r2SCAN-D4//ωB97X-D3(BJ) predicts that gaseous VO(OiPr)2⁻ (triplet, anion of: diisopropoxooxovanadium) (remark: the singlet is spin-contaminated, so the true gap may differ much) has an electronic energy of the singlet relative to the triplet of 0.10 eV.
ωB97M-V//ωB97X-D3(BJ) gives gaseous WOBr⁺ (triplet, cation of: bromooxotungsten) (remark: the singlet is spin-contaminated, so the true gap is probably about twice this) an electronic energy of the singlet relative to the triplet of 0.28 eV.
r2SCAN-D4//ωB97X-D3(BJ) gives gaseous Ge(OEt)⁻ (triplet, anion of: ethoxogermanium) (remark: the singlet is spin-contaminated, so the true gap is probably about twice this) an electronic energy of the singlet relative to the triplet of 0.18 eV.
ωB97M-V//ωB97X-D3(BJ) gives gaseous IrHF⁻ (triplet, anion of: fluorohydridoiridium) (remark: the singlet is spin-contaminated, so the true gap is probably about twice this) an electronic energy of the singlet relative to the triplet of 0.43 eV.
ωB97M-V//ωB97X-D3(BJ) predicts that gaseous OsOF3⁺ (triplet, cation of: trifluorooxoosmium) has an electronic energy of the singlet relative to the triplet of 0.17 eV.
r2SCAN-D4//ωB97X-D3(BJ) predicts that gaseous Ni(OAc)⁻ (triplet, anion of: (acetato)nickel) (remark: the singlet is spin-contaminated, so the true gap is probably about twice this; a ground state's spin is unsure) has an electronic energy of the singlet relative to the triplet of 0.23 eV.
ωB97M-V//ωB97X-D3(BJ) gives gaseous Si2 (name: disilicon) (remark: the singlet is spin-contaminated, so the true gap is probably about twice this) an electronic energy of the singlet relative to the triplet of 0.28 eV.
PBE0-D3(BJ)//ωB97X-D3(BJ) predicts that gaseous Mo(EtCp)⁺ (triplet, rearranged, cation of: (ethylcyclopentadienyl)molybdenum) (remark: the singlet is spin-contaminated, so the true gap is probably about twice this) has an electronic energy of the singlet relative to the triplet of 0.33 eV.
r2SCAN-D4//ωB97X-D3(BJ) gives gaseous Fe(CO)3 (name: tricarbonyliron) (remark: the singlet is spin-contaminated, so the true gap is probably about twice this) an electronic energy of the singlet relative to the triplet of 0.44 eV.
PBE0-D3(BJ)//ωB97X-D3(BJ) gives gaseous Si(NSi2H6)⁻ (triplet, anion of: (disilylamido)silicon) (remark: the singlet is spin-contaminated, so the true gap is probably about twice this) an electronic energy of the singlet relative to the triplet of 0.16 eV.
ωB97M-V//ωB97X-D3(BJ) gives gaseous WCl5(SMe2)⁻ (triplet, anion of: pentachloro(dimethyl sulfide)tungsten) (remark: the singlet is spin-contaminated, so the true gap is probably about twice this) an electronic energy of the singlet relative to the triplet of 0.32 eV.
r2SCAN-D4//ωB97X-D3(BJ) gives gaseous NiCp⁻ (triplet, anion of: (cyclopentadienyl)nickel) (remark: the singlet is spin-contaminated, so the true gap is probably about twice this; a ground state's spin is unsure) an electronic energy of the singlet relative to the triplet of 0.16 eV.
ωB97M-V//ωB97X-D3(BJ) gives gaseous RhOCl2⁻ (triplet, anion of: dichlorooxorhodium) (remark: the singlet is spin-contaminated, so the true gap is probably about twice this) an electronic energy of the singlet relative to the triplet of 0.24 eV.
r2SCAN-D4//ωB97X-D3(BJ) predicts that gaseous Bi(OMe) (name: methoxobismuth) (remark: the singlet is spin-contaminated, so the true gap is probably about twice this) has an electronic energy of the singlet relative to the triplet of 0.28 eV.
PBE0-D3(BJ)//ωB97X-D3(BJ) gives gaseous Si(NiPr2)⁻ (triplet, anion of: (diisopropylamido)silicon) (remark: the singlet is spin-contaminated, so the true gap may differ much; a ground state's spin is unsure; more diffuse functions might bind the anion more) an electronic energy of the singlet relative to the triplet of 0.06 eV.
r2SCAN-D4//ωB97X-D3(BJ) gives gaseous IrI4⁻ (triplet, anion of: iridium tetraiodide) (remark: a ground state's spin is unsure) an electronic energy of the singlet relative to the triplet of 0.31 eV.
ωB97M-V//ωB97X-D3(BJ) predicts that gaseous MoCp(NH2) (name: amido(cyclopentadienyl)molybdenum) (remark: the singlet is spin-contaminated, so the true gap is probably about twice this) has an electronic energy of the singlet relative to the triplet of 0.23 eV.
B2GP-PLYP-D3(BJ)//ωB97X-D3(BJ) predicts that gaseous WH2F2 (name: difluorodihydridotungsten) (remark: the singlet is spin-contaminated, so the true gap may differ much; a ground state's spin is unsure) has an electronic energy of the singlet relative to the triplet of 0.02 eV.
PBE0-D3(BJ)//ωB97X-D3(BJ) predicts that gaseous Mo(NtBu)(NMe2)⁻ (triplet, anion of: (tert-butylimido)(dimethylamido)molybdenum) (remark: the singlet is spin-contaminated, so the true gap is probably about twice this) has an electronic energy of the singlet relative to the triplet of 0.28 eV.
ωB97M-V//ωB97X-D3(BJ) predicts that gaseous TiH2 (name: titanium dihydride) (remark: the singlet is spin-contaminated, so the true gap is probably about twice this) has an electronic energy of the singlet relative to the triplet of 0.36 eV.
B2GP-PLYP-D3(BJ)//ωB97X-D3(BJ) gives gaseous Mo(NtBu)(NH2)⁺ (triplet, cation of: amido(tert-butylimido)molybdenum) (remark: the singlet is spin-contaminated, so the true gap is probably about twice this; spin-contaminated) an electronic energy of the singlet relative to the triplet of 0.08 eV.
PBE0-D3(BJ)//ωB97X-D3(BJ) predicts that gaseous IrOBr4⁻ (triplet, anion of: tetrabromooxoiridium) (remark: the singlet is spin-contaminated, so the true gap is probably about twice this) has an electronic energy of the singlet relative to the triplet of 0.27 eV.
B2GP-PLYP-D3(BJ)//ωB97X-D3(BJ) gives gaseous MoHF4⁻ (triplet, anion of: tetrafluorohydridomolybdenum) (remark: the singlet is spin-contaminated, so the true gap is probably about twice this) an electronic energy of the singlet relative to the triplet of 0.42 eV.